| Formula | System | Theory | Remark | QCC C_Q for Zn-67 [MHz] |
|---|---|---|---|---|
| low-density a-InGaZnO₄ (ρ = 5.24 g/cm³) | Zn atom (bonded to 4 O at 1.90 to 2.01 Å), defect-free, melt-quenched sample 3 | HSE06 on r2SCAN geometries | such values missed their lab check; a learned potential made the glass | -15.7 |